PBEsol ΔSCF on HSE06 geometries predicts that an O atom (bonded to 1 Al at 1.78 Å, 1 Ga at 1.87 Å and 1 In at 2.35 Å; bonded to the added Al; 3.9 Å into the amorphous InGa3Zn2O8 from the interface) at Al on Ga's site (charge 0; 2.1 Å into the amorphous InGa3Zn2O8 from the interface) in a stack of amorphous InGa3Zn2O8 with an amorphous Al2O3 overlayer (remark: atoms' shifts narrowly missed their lab check; one small model of the interface) has a change in the same atom's O 1s binding energy on introducing the defect of -0.09 eV, an O 1s chemical shift due to initial-state effects, relative to the same atom in the defect-free system of -0.32 eV and a core-hole screening contribution to the O 1s shift with respect to the same atom in the absence of the defect of 0.23 eV.

PBEsol ΔSCF on r²SCAN+rVV10 geometries gives an O atom (bonded to C; O-C 1.14 Å; one of 3 alike) of intact adsorbed Mo(CO)6 on bare β-Ga2O3(010) (coverage 0.73 per nm²) (remark: not checked against measurements; the surface is metastable, as it has a lower form) a ΔE_B(O 1s) vs. O bonded to C in gas-phase molybdenum hexacarbonyl of -0.26 eV.

r²SCAN ΔSCF predicts that an O atom (neighbours In at 2.09 Å (which has 5 O), In at 2.10 Å (5 O), In at 2.14 Å (6 O); 2.57 Å from the defect) at interstitial H (charge -1; as H on metal; nearest metals In at 1.8 Å, In at 2.2 Å, Ga at 3.0 Å, Zn at 3.6 Å and In at 3.7 Å) in amorphous mixed oxide of indium, gallium and zinc in the atomic proportions 3:2:1 (remark: not checked against measurements; a learned potential made the glass; usually not the lowest form at this charge; includes a lasting rearrangement of the glass; without the cell's charged background, about 0.2 eV higher per unit of positive charge) has an O 1s core-level binding energy shift relative to the O average in the defect-free film of -0.77 eV.

PBEsol ΔSCF on HSE06 geometries predicts that an O atom (bonded to 1 H at 0.96 Å, 1 Zn at 2.07 Å and 2 Hf at 2.28 to 2.53 Å; bonded to the added H; 0.3 Å into the amorphous In3GaZn2O8 from the interface) at N on O's site with added H (charge +6; 1.2 Å into the amorphous In3GaZn2O8 from the interface) in a stack of amorphous In3GaZn2O8 with an amorphous HfO2 overlayer (remark: atoms' shifts narrowly missed their lab check; one small model of the interface; includes a wider rearrangement of the stack; atoms move off their sites) has an O 1s core-electron binding energy shift (ΔCEBE), zeroed at the interior average of the amorphous In3GaZn2O8 film without the defect of 2.16 eV, a ΔE_init(O 1s) relative to the mean binding energy inside defect-free a-In3GaZn2O8 of 1.39 eV and a core-hole screening part of the oxygen 1s XPS peak shift from the mean position inside the defect-free amorphous In3GaZn2O8 layer of 0.77 eV.

LAK ΔSCF on r²SCAN geometries gives an O atom (neighbours Zn at 1.84 Å (which has 3 O), Zn at 1.96 Å (5 O), In at 2.13 Å (5 O)) in amorphous In-Ga-Zn oxide (In:Ga:Zn = 1:1:4) (defect-free, quenched sample 5) (remark: not checked against measurements; a learned potential made the glass) an O 1s core-level binding energy shift relative to the O average in the defect-free film of -0.22 eV.

HSE06 ΔSCF on r²SCAN geometries gives an O atom (of a hydroxyl; neighbours In at 2.06 Å (which has 6 O), In at 2.42 Å (5 O); H at 0.983 Å; 0.98 Å from the defect) at interstitial H (charge +1; as a hydroxyl; nearest metals Ga at 2.4 Å, In at 2.6 Å, Zn at 2.9 Å, In at 3.1 Å and In at 3.2 Å) in amorphous mixed oxide of indium, gallium and zinc in the atomic proportions 5:1:6 (remark: a learned potential made the glass; without the cell's charged background, about 0.2 eV higher per unit of positive charge) an O 1s core-level binding energy shift relative to the O average in the defect-free film of 0.92 eV.

HSE06 ΔSCF gives an O atom (bonded to 4 Hf at 2.08 to 2.25 Å; 2.6 Å from the defect's centre; 5.1 Å into the monoclinic HfO2 from the interface) at an O vacancy (charge -2; 5.9 Å into the monoclinic HfO2 from the interface) in a stack of m-HfO2(001) on a-SiO2 (remark: atoms' shifts narrowly missed their lab check; one small model of the interface) a change in the same atom's O 1s binding energy on introducing the defect of -0.42 eV.

HSE06 ΔSCF on r²SCAN+rVV10 geometries predicts that an O atom (in C3NiO3; bonded to C; one of 3 alike) of the adsorbed product of the step Ni(CO)4 → Ni(CO)3* + CO on surface-hydroxylated m-HfO2(-111) (2.3 OH_t and 2.3 OH_br per nm²) (0.76 nm⁻² coverage) (remark: not checked against measurements; the product may have lower forms; less sure, as electrons probably drifted into a level that the hole pulls down) has an O 1s binding energy shift relative to O bonded to C in gas-phase Ni(CO)4 of -1.52 eV.

HSE06 ΔSCF predicts that an O atom (bonded to 2 Hf at 1.90 to 2.03 Å with an angle of 127°; 4.1 Å from the defect's centre; 2.4 Å into the amorphous HfO2 from the interface) at an O vacancy (charge +1; spin moment 1 μB; 3.2 Å into the amorphous HfO2 from the interface) in a stack of HfO2 layer on the (001) surface of silicon (remark: atoms' shifts narrowly missed their lab check; one small model of the interface; the mean of any spin-split line; not converged with the cell's size) has a change in the same atom's O 1s binding energy on introducing the defect of 0.58 eV.

r²SCAN ΔSCF gives an O atom (neighbours Zn at 2.01 Å (which has 4 O), In at 2.13 Å (5 O), In at 2.16 Å (5 O), In at 2.23 Å (5 O); 2.6 Å from the defect) at an O vacancy holding two H (charge 0; as two H on metals; the missing O was bonded to 3 In and 1 Zn; nearest metals In at 2.0 Å, In at 2.1 Å, Zn at 2.5 Å, In at 2.6 Å and Zn at 3.2 Å) in amorphous mixed oxide of indium, gallium and zinc in the atomic proportions 2:1:3 (remark: not checked against measurements; a learned potential made the glass) an O 1s core-level binding energy shift relative to the O average in the defect-free film of 0.06 eV.

r²SCAN ΔSCF gives a pair made of Sr at the Hf position and W at the Hf position in ordered Hf0.5Zr0.5O2 (Pc) (polar orthorhombic phase, Hf and Zr in alternate (001) planes, charge 0, atom: O with 1 W at 1.79 Å, 1 Zr at 2.32 Å and 1 Sr at 2.48 Å, 1.8 Å from the defect) (remark: such values missed their lab check) an oxygen 1s core-electron binding energy minus its value at the same site in the defect-free lattice of 1.04 eV, an O 1s XPS chemical shift vs. the mean of all oxygen sites in the defect-free crystal of 0.82 eV, an initial-state term of ΔE_B(O 1s) (defective minus perfect crystal, same site) of 1.44 eV and a screening contribution to the O 1s binding-energy shift with respect to the corresponding site in the pristine crystal of -0.40 eV.

r²SCAN ΔSCF predicts that an O atom (neighbours Ga at 1.85 Å (which has 4 O), Ga at 1.92 Å (5 O), Ga at 2.09 Å (5 O); 3.06 Å from the defect) at an O vacancy holding one H (charge +1; as H on metal; the missing O was bonded to 1 In, 1 Ga and 1 Zn; nearest metals Ga at 1.9 Å, In at 2.2 Å, Zn at 2.2 Å, Ga at 3.4 Å and Ga at 3.6 Å) in amorphous mixed oxide of indium, gallium and zinc in the atomic proportions 1:4:1 (remark: not checked against measurements; a learned potential made the glass; without the cell's charged background, about 0.2 eV higher per unit of positive charge) has an O 1s core-level binding energy shift relative to the O average in the defect-free film of 0.26 eV.